First-principles data

Within r2SCAN on HSE06 geometries, a zinc–selenium defect pair (Zn(Si)–Se(Si)) in diamond cubic Si (spin-1/2 center with charge +1, near-Cs symmetry) (remark: probably depends on the cell's size) is found to have a net unpaired spin on all selenium atoms combined of 0.01 electrons, a net unpaired spin on all silicon atoms combined of 0.90 electrons and a net unpaired spin on all zinc atoms combined of 0.09 electrons.